W2MoS4Se2 (Cm) by PBE+D3(BJ) -> ΔEf -0.85 eV/atom